Simulation summary

Cu$_6$Au$_5$Ni in Cmmm was studied in r2SCAN, where its theoretical band gap equals 0.0 eV.
the PtIrYSi$_2$ (100) surface in P4/nmm (film 10.2 angstroms in thickness) was studied in optB88-vdW, where its density of states within about 0.2 eV of the Fermi level equals 0.464 states/eV per atom.